Calculated properties

| Formula | Space group | System | Functional | Remark | Result |
|---|---|---|---|---|---|
| BaMg4Ga2Si | P4/mmm | - | SCAN+rVV10 | - | average volume per atom 24 Å3/atom |
| Hf3Te2SeH3I3 | Cm | - | SevenNet-l3i5+D3(BJ) (machine-learned potential) | - | average volume per atom 21 Å3/atom |
| HfZrTi2Ta4Ge4 | Amm2 | - | optB88-vdW | doubtful: it includes the strain energy of another functional's geometry | formation energy per atom -0.5 eV/atom |
| Hf2SnSb3 | P-4m2 | +1.5% biaxial strain in the (100) plane | HISS | - | calculated energy gap 0.0 eV |
| TiNiCo5 | P4/mmm | - | PET-OMat-S (machine-learned potential) | without LO-TO splitting | ω_max(Γ) 272 cm-1 |
| Ca8AgAu3 | P422 | - | PET-MAD-S 1.6 (machine-learned potential) | - | formation energy per atom -0.5 eV/atom |
| TaGaCo2 | I4/mmm | - | r²SCAN | - | ρ 11.85 g cm⁻³; mean distance to the closest neighbouring atom 2.560 Å; avg. distance from Co to its 12 NNs 2.692 Å; avg. distance from Ga to its 12 NNs 2.692 Å |
| Mg2AuRh | P4/mmm | - | mBEEF | doubtful | avg. Fermi velocity vF 6.057 10⁵ m/s |